Calculated properties

adsorbed HCOOH on alpha-cristobalite SiO2(101), 4.9 single SiOH/nm² (undissociated, 0.61 molecules/nm²) was studied in RPBE-D3//r2SCAN+rVV10 (remark: the same calculation in r2SCAN+rVV10 missed its lab check), where its ΔE_ads (negative means binding) equals -0.67 eV.
Within CCSD(T)-corrected RPA+rSE//r2SCAN+rVV10, SiMe3Cl adsorbed on Si(100)-(2×1), with one OH and one H on each dimer, and every OH on the same side of the row (undissociated, 0.85 molecules/nm²) (remark: not checked against measurements) is found to have a ΔE_ads (negative means binding) of -0.41 eV.
SiMe3(NMe2) adsorbed on bare anatase TiO2(101) (undissociated, 0.86 molecules/nm²) was studied in ωB97M-V//r2SCAN+rVV10 (remark: not checked against measurements), where its ΔE_ads (negative means binding) equals -1.32 eV.
atomic Cl adsorbed on Mo(110), with half a layer of O in threefold hollows (2×1) (surface concentration 0.89E14 cm-2) was studied in r2SCAN+rVV10 (remark: not checked against measurements), where its ΔE_ads (negative means binding) equals -3.97 eV and its adsorption energy with respect to 1/2 Cl2(g) equals -2.66 eV.
HNMe2 adsorbed on amorphous HfO2 with 6.7 OH per nm² (undissociated, 0.84 molecules/nm²) was studied in rev-vdW-DF2//r2SCAN+rVV10 (remark: not checked against measurements; one small patch, and a learned potential made the glass), where its ΔE_ads (negative means binding) equals -1.18 eV.
Within RPBE-D3//r2SCAN+rVV10, SiH2 adsorbed on amorphous Al2O3 with 7.2 OH per nm² (coverage 0.90 per nm², intact) (remark: not checked against measurements; one small patch, and a learned potential made the glass; the surface is metastable, as it has a lower form; at best metastable, as a reacted form is lower in r2SCAN+rVV10; a bond of the surface opens) is found to have a ΔE_ads (negative means binding) of -1.88 eV.
CO2 on Ru(0001) with 9.8 preadsorbed O atoms per nm² (cell cross-section 1.02 nm^2) was studied in rev-vdW-DF2 (remark: this method missed its lab check on clean surfaces), where its binding energy to the surface (negative if bound) equals -0.21 eV.
SiH4 on Si0.5Ge0.5(100)-(2×1):H, one H on every dimer atom (undissociated, 0.82 molecules/nm²) was studied in ωB97M-V//r2SCAN+rVV10 (remark: not checked against measurements; one random arrangement of the alloy), where its ΔE_ads (negative means binding) equals -0.28 eV.
the Cl adatom on Si-terminated C54-TiSi2(111) with 8.8 preadsorbed Si atoms per nm² (cell cross-section 1.36 nm^2) was studied in RPBE//rev-vdW-DF2 (remark: the same calculation in rev-vdW-DF2 missed its lab check on clean surfaces), where its binding energy to the surface (negative if bound) equals -2.92 eV and its change in adsorbate binding energy from the clean surface (positive = weakened, negative = strengthened) equals -0.06 eV.
N2(ads) on β-Si3N4(0001), surface termination 6.0 OH/nm² + 6.0 NH/nm² (undissociated, 0.67 molecules/nm²) was studied in r2SCAN+rVV10 (remark: not checked against measurements; the surface is metastable, as it has a lower form), where its ΔE_ads (negative means binding) equals -0.16 eV.
Rh(111) with adsorbed HI and no other surface species or termination layer (undissociated, 1.01 molecules/nm²) was studied in r2SCAN+rVV10 in VASP (remark: this method missed its lab check; at best metastable, as a reacted form is lower in r2SCAN+rVV10), where its ΔE_ads (negative means binding) equals -0.95 eV.
Within rev-vdW-DF2, MoOCl2_ad on the Si termination of tetragonal MoSi2(112) already bearing O adatoms at an areal density of 12.1 nm⁻² (cell cross-section 1.24 nm^2) (remark: this method missed its lab check on clean surfaces; the surface itself rearranges; the layer rearranges into a higher form than its reference, and a lower one may exist; an adsorbed state may be short-lived; the layer has a lower arrangement that the search missed; may include a further rebuilding of the surface) is found to have a binding energy to the surface (negative if bound) of -1.28 eV and a change in adsorbate binding energy from the clean surface (positive = weakened, negative = strengthened) of 2.80 eV.
CF2 adsorbed on a bare MgO(100) slab (undissociated, 0.71 molecules/nm²) was studied in ωB97M-V//r2SCAN+rVV10 (remark: not checked against measurements; at best metastable, as a reacted form is lower in r2SCAN+rVV10), where its ΔE_ads (negative means binding) equals -1.54 eV.
Within rev-vdW-DF2//r2SCAN+rVV10, Cl2 on AlN(0001), top Al atoms three-quarters NH2-terminated and one-quarter NH3-terminated (undissociated, 1.00 molecules/nm²) (remark: not checked against measurements; the slab has an unscreened polarization field) is found to have a ΔE_ads (negative means binding) of -0.60 eV.